First-principles data

* Co₃CuNbTa [No. 160], +1.5% biaxial strain in the (0001) plane: DFT-r2SCAN (remark: without LO-TO splitting) highest zone-center phonon 384 cm-1
* InGa3As3N [Pm]: DFT-PBEsol volume 21 Å³/atom
* CdCo₃O₄ [No. 166]: PBEsol+SOC (remark: not the ground state) density of states within about 0.2 eV of the Fermi level 1.212 states/eV per atom, largest spin moment on one atom 2.507 μB, largest orbital moment on one atom, in size 0.194 μB
* Al₃Cu [No. 59]: DFT-HSE06 calculated band gap 0.0 eV
* N₃Y₂Zr [No. 164], at 12 GPa: DFT-HSE06 volume 13 Å³/atom
* CaMgTl2I6 [Pm]: r²SCAN+rVV10 (remark: without LO-TO splitting) highest zone-center phonon 216 cm-1
* AsBaPd [No. 187]: AM05 volume 26 Å³/atom
* AlGaIn₃P₅ [No. 8]: DFT-PBEsol electron effective mass 0.10 m_e